Calculated properties

Calculations on the dysprosium indium germanide Dy₂InGe₂ in P4/mbm, no. 127 with phonons alone in r2SCAN, at 300 K yield an electron λ_mfp (300 K, r2SCAN) of 4.3 nm. Calculations on DyPtAl in Pnma with phonons alone in r2SCAN, at 300 K yield an electron λ_mfp (300 K, r2SCAN) of 7.0 nm. With phonons alone in r2SCAN, at 300 K, we obtain for V3WN4 in P-6m2 an electron λ_mfp (300 K, r2SCAN) of 15.9 nm. Calculations on Na2BaCaTa4O12 in Immm with phonons alone in r2SCAN, at 300 K yield an electron λ_mfp (300 K, r2SCAN) of 11.9 nm.